Calculated properties

[rev-vdW-DF2] reaction CH₃OH* → CH₃O* + H* on Ru(0001) precovered with 0.6 p-cymene per nm², 1.59 nm² cell, cymene: p-cymene (remark: this method missed its lab check on clean surfaces' barriers; any barrier to entering the layer is left out): transition-state energy relative to the gas-phase reactant = -0.01 eV
[RPBE//rev-vdW-DF2] the reaction IrCp(CO)2* → Ir(CO)2* + (Cp)* on Ir(211) precovered with 5.5 H per nm², 1.82 nm² cell (remark: the saddle is mainly another motion than the bond's breaking): transition-state energy relative to the gas-phase reactant = -1.08 eV
[optB88-vdW//rev-vdW-DF2] reaction MoH2Cp2* → MoHCp2* + H* on Mo(321) precovered with 6.6 CO per nm², periodic surface cell of 1.67 square nanometres (remark: the same calculation in rev-vdW-DF2 missed its lab check on clean surfaces' barriers): transition-state energy relative to the gas-phase reactant = -2.92 eV, E_TS(covered) − E_TS(clean), both relative to the gas phase = 1.23 eV